Simulation summary

rhombohedral ZrLi8O6 in R-3 by GGA-PBE → static dielectric constant 14.5
orthorhombic WIrO5 in Amm2, -0.8% equibiaxial strain in (001) by GGA-PBEsol → cell volume per atom 12.9 A^3/atom
tetragonal Sn2Sr3Te7 in I4/mmm, under 2 GPa pressure by MACE-MPA-0 (machine-learned potential) → cell volume per atom 35.0 A^3/atom
rhombohedral potassium niobium oxide, uniaxial [11-20] strain of +1% by GW (G0W0@PBE) → computed lowest direct band-gap energy E_dir 4.614 eV
cubic InK3F6 in Fm-3m by HSE06@PBE → computed lowest direct band-gap energy E_dir 7.644 eV
rhombohedral HgAc4CdGe2 in R-3m by PET-OMat-S (machine-learned potential) → shear modulus (VRH average) 13.70 GPa, aggregate Young's modulus Y (VRH) 37.41 GPa, elastic constant C11 67.27 GPa, elastic constant C12 37.64 GPa, elastic constant C13 34.31 GPa, elastic constant C33 70.56 GPa
orthorhombic NbPb2ScO6 in Amm2 by RPBE → hole conductivity effective mass (directional harmonic mean) 0.655 m_0
trigonal Pb2CaPSb in P3m1 by GGA-PBEsol → elastic constant C44 12.58 GPa
MgCu3O4 in P3m1 by GGA-PBEsol → density 5.123 g/cm³, average distance from each atom to its closest neighbor 1.925 Å, lattice parameter along the a axis 3.163 Å, lattice parameter c 20.88 Å, mean bond length between the Cu site and its 4 nearest neighbours 1.943 Å
tetragonal SnNbPb2O6 in P4/mmm by DFT-LDA → cell volume per atom 13.2 A^3/atom
TiSSe, sheet by PW91 → conduction band minimum below the vacuum level 5.75 eV
CuZnO2 in R-3m, at 12 GPa by GGA-PBEsol → cell volume per atom 9.0 A^3/atom